| crystal | symmetry | functional | result |
|---|---|---|---|
| cubic InAuMg3 | Pm-3m | DFT-r2SCAN | interband ε2 (3 eV) 9.4; interband ε2 (5 eV) 2.1 |
| Ba2GaTiS5 | Cmc21 | r2SCAN+rVV10 | electrons per atom (filled shells, Ba 5p) 6.0; band centre from the valence band top (filled shells, Ba 5p) -13.21 eV; electrons per atom (filled shells, Ga 4s) 1.0; band centre from the valence band top (filled shells, Ga 4s) -8.96 eV; electrons per atom (filled shells, Ga 4p) 1.7; electrons per atom (filled shells, Ti 3d) 2.6 |
| triclinic Ni3As2O8 | P-1 | r2SCAN+U | hole mass (along [110]) 4.1 m_e; hole mass (at 3° from [1−10]) 10 m_e; hole mass (at 2° from the normal to the ab plane) 44 m_e |
| monoclinic Ir3RuMn | C2/m | DFT-r2SCAN | plasma frequency 3.70 eV; rms Fermi velocity 2.90 ×10⁵ m/s; resistivity times mean free path 11.5 ×10⁻¹⁶ Ω m²; lowest plasma frequency 2.41 eV; highest plasma frequency 4.69 eV; resistivity times mean free path along best axis 7.95 ×10⁻¹⁶ Ω m² |